{"formula": "reaction SiH4* → SiH3* + H* on Si-terminated CoSi2(111) precovered with 1.3 iPr-amd per nm²", "case": "1.49 nm² cell, iPr-amd: N,N'-diisopropylacetamidinate", "xc": "rev-vdW-DF2", "Si-H bond length in the transition state (breaking bond) [Å]": 1.54, "abs(ν_imag) at the TS, rigid slab [cm⁻¹]": 127, "q_ads(TS), net Bader charge [e]": -0.04, "zero-point energy correction to the forward activation energy [eV]": -0.04}